First-principles data

formula & symmetry & case & functional & remark & result \\
\hline
SrGaAl & P-6m2 & (11-20) surface, 10.9 Å film & PW91 & - & computed band gap 0.00 eV \\
AuSn4 & C2/c & neutral Au vacancy, 30-atom cell, Au-rich & r2SCAN & - & formation energy 0.94 eV \\
tetragonal bismuth oxyselenide(101) surface & I4/mmm, tetragonal & 7.4 Å film & PBE & - & electron affinity 3.13 eV \\
orthorhombic La$_{3}$ScGe$_{4}$Si$_{4}$ & C222, orthorhombic & - & PBE & - & mean distance from Sc to its 12 nearest neighbours 3.162 Å \\
η2-AlCu & C2/m & (100) surface, 15.7 Å film & PBEsol & - & surface energy 1.76 J/m2 \\
trigonal titanium vanadium iodide (TiVI$_{6}$) & P-31m, trigonal & neutral hydrogen in an interstitial position, 24-atom cell & PBE+D3(BJ) & - & density of states within about 0.4 eV of the Fermi level 0.624 states/eV per atom; spin polarisation near the Fermi level 46.45 %; net spin moment of the cell 6.853 μB; largest spin moment on one atom 2.124 μB \\
trigonal rubidium zinc nickel chloride (Rb$_{2}$ZnNiCl$_{6}$) & P-3m1, trigonal & - & LDA & doubtful: it includes the strain energy of another functional's geometry & formation energy -1.50 eV/atom \\
In2GaAl2As5 & Cm & (010) surface, 4.1 Å film & PBEsol & - & ionization energy 5.35 eV \\
tetragonal Al$_{4}$PAs$_{2}$Sb & P-42m, tetragonal & neutral arsenic vacancy defect, 64-atom cell, from the pure elements & PBE & - & formation energy 3.26 eV \\
Sn3PbSe4 & - & sheet & PBE & doubtful: it includes the strain energy of another functional's geometry & energy of mixing from SnSe and PbSe as such sheets 1.612 meV/atom \\
NiTeSe & P3m1 & neutral Se vacancy, 27-atom cell & r²SCAN+D3(BJ) & - & density of states within about 0.4 eV of the Fermi level 0.492 states/eV per atom \\
ZrTaAlC & P-3m1 & - & PBE & - & density of states within about 0.4 eV of the Fermi level 0.360 states/eV per atom \\
trigonal Ga$_{3}$Al$_{3}$P$_{2}$As$_{4}$ & P3m1, trigonal & neutral gallium vacancy defect (site 2 of 3), 36-atom cell, from the pure elements & PBEsol & doubtful & formation energy 3.16 eV \\
hexagonal gadolinium oxide(0001) surface & - & 17.5 Å film & PBEsol & - & mean distance to the nearest neighbour 2.298 Å; distance between the film's outermost nuclei 15.84 Å; shortest distance between two atoms 2.227 Å \\
CrB-type CaSi & Cmcm & (001) surface, 3.9 Å film & PBEsol & - & mean distance to the nearest neighbour 2.657 Å; distance between the film's outermost nuclei 2.095 Å; shortest distance between two atoms 2.315 Å \\
monoclinic intermetallic Mg$_{5}$Cd(010) surface & C2/m, monoclinic & 14.3 Å film & PBE & - & surface energy 0.74 J/m2 \\